Computed values

Ga2MgSiN4 (I-42m), substitutional thulium on the magnesium site (Tm_Mg), at the chemical potential limit most favorable to the defect | r²SCAN with HSE06 band edges | ΔEf(q = +1) with the Fermi energy at the VBM -1.49 eV | ΔEf(q = 0) with the Fermi energy at the VBM 2.66 eV